Computed values

Crystal	Space group	Case	Method	Remark	Surface energy [J m⁻²]
Cs2TaNiTe4	C2/c	(10-1) surface	r²SCAN+rVV10	-	0.22
Cd3O2S	Cc	(101) surface	r²SCAN	-	0.67
CoIn8(PF6)7F6	P-1	(121) surface	r²SCAN	perhaps lowered by a distortion	0.06
rhombohedral Cs<sub>6</sub>OBr<sub>4</sub>	#167	(11-20) facet	r²SCAN+rVV10	-	0.20
triclinic Ni<sub>7</sub>Hf<sub>3</sub>	#2	(100) facet, no spin	r²SCAN	-	2.32
Cr23C6-type Co<sub>23</sub>B<sub>6</sub>	-	(111) facet	r²SCAN	-	2.40
monoclinic Pt<sub>7</sub>Ti<sub>3</sub>	#12	(310) facet	r²SCAN	-	2.04
Co2TmGe2	I4/mmm, No. 139	(103) slab	r²SCAN	-	1.29
fcc scandium	-	(110) facet	r²SCAN	-	1.37
Cr2B	I4/mcm	(332) surface, no spin	r²SCAN	-	3.84
DyTl3	Pm-3m	(100) surface	r²SCAN	-	0.70
cubic Nd<sub>2</sub>Ir<sub>2</sub>O<sub>7</sub> (neodymium iridate)	#227	(111) facet	r²SCAN	-	1.34
orthorhombic ZnMg<sub>2</sub>O<sub>3</sub>	#71	(130) facet	r²SCAN	-	1.00
cubic Sn<sub>7</sub>Fe<sub>3</sub>	#229	(111) facet	r²SCAN	-	0.63
nickeline (nickel arsenide)	-	(11-20) facet, no spin	GGA-PBEsol	-	1.04
delafossite CeKS<sub>2</sub>	-	(10-17) facet	r²SCAN	-	0.47
orthorhombic AgY<sub>3</sub>N	#74	(112) facet	r²SCAN	-	1.29
tetragonal Ti<sub>8</sub>CN<sub>4</sub>	#115	(201) facet	r²SCAN	-	2.28
monoclinic MgBiS<sub>2</sub>Br	#12	(20-3) facet	r²SCAN	-	0.36
cubic ZnZr	#221	(100) facet	r²SCAN	-	1.99
cubic OsHfSb	#216	(331) facet	r²SCAN	-	1.58
VMo	Cmmm	(130) surface	r²SCAN	-	3.24
rhombohedral CrSiTe<sub>3</sub> (chromium silicon telluride)	#148	(0001) facet	r²SCAN+rVV10	-	0.15
monoclinic ReBa<sub>2</sub>LiN<sub>4</sub>	#11	(10-1) facet	r²SCAN	-	0.34